compound  space group  functional  formation energy [eV per atom]  measured
In2Si2O5  Ibam  r²SCAN  -2.22  -
Al₂Te₂Se  Cc  r²SCAN+rVV10  -0.66  -
InRhSb  F4̄3m  r²SCAN  -0.43  -
Ti₂Th₂La₂RbCsO₁₂  P4̄  r²SCAN  -3.38  -
NiCo₄MnYb₃  Imma  r²SCAN  -0.09  -
Mg2ZrSn2Se8  P212121  r²SCAN  -0.96  -
Ti₁₅BaC₁₂O₆  P6₃/mcm  r²SCAN  -1.67  -
Al₂In₃Be₂Si₂N₉  Pna2₁  HSEsol  -0.95  -
AlNaCs₂As₂  Ibam  r²SCAN+rVV10  -0.75  -
AlMn₂C  P3̄m1  r²SCAN  -0.08  -
Ir₃O₈  P2₁/c  r²SCAN  -0.68  -
AgPd₂Se  Cmcm  r²SCAN  -0.09  -
Hf₂CsS₄  P2₁/m  r²SCAN  -1.84  -
Cr₄O₅F₂  P1  r²SCAN+U+rVV10  -2.51  -
Sn₃PbTe₄  Pm3̄m  r²SCAN+rVV10  -0.33  -
Zn₂NCl  Pna2₁  r²SCAN+rVV10  -0.68  -
HfCs₁₂SiTe₂F₁₆  P3̄m1  r²SCAN+rVV10  -3.00  -
Ti₂Zr₃Si₃  Fmm2  r²SCAN  -0.80  -
GaCuTeS  Cc  r²SCAN  -0.49  -
MgY₂NSe₂F  P2₁/m  r²SCAN+rVV10  -2.39  -
Zn₁₁Cs₈GeS₁₆  P1  r²SCAN  -1.11  -
Al₂₆Ni₉Li₁₂Si  P3̄m1  BEEF-vdW  -0.34  -
ordered Mg₀.₈Zn₀.₂O  Cmcm  HSE  -2.52  -
RhZnAl2  Cmme  r²SCAN  -0.58  -
Sc₂YCsTe₄  R3m  r²SCAN  -1.47  -
Zn₂NaKH₂Te₂  P2₁/m  r²SCAN+rVV10  -0.55  -
Ta₂₄Al₅Se₄₉  Pm  r²SCAN+D4  -0.91  -
SnMg₂SeI₄  Cmcm  r²SCAN  -0.94  -
Na15CuSi16O16N16  P1  r²SCAN  -1.87  -
SnRhF₇  C222₁  r²SCAN  -2.23  -
khatyrkite (Al₂Cu)  -  r²SCAN  -0.16  formation enthalpy -9.75 kcal/mol (298 K)
Chevrel-phase Mo₆CeSe₈  R3̄  r²SCAN  -0.87  -